Calculated properties

We ran r2SCAN+U on CuLiO2 (C2/c) and found that its area fraction of the dominant facet family in the Wulff shape is 41 % and its flatness of the equilibrium crystal habit is 2.22.
When Cu2HgSe2SnTe2 (C2) is calculated with r2SCAN+rVV10 (remark: 29% if the elements aren't told apart), the area fraction of the dominant facet family in the Wulff shape is 18 %.
When AlLa2Na2O10V2 (I4/mmm) (face: (0 0 1)) is calculated with DFT (r2SCAN), the area fraction of the dominant facet family in the Wulff shape is 58 %, the Wulff shape elongation is 1 and the {001} Wulff area fraction is 58 %.
When N4Y3Zr (Cmmm) is calculated with r2SCAN+rVV10 (remark: 100% if the elements aren't told apart), the area fraction of the dominant facet family in the Wulff shape is 67 %.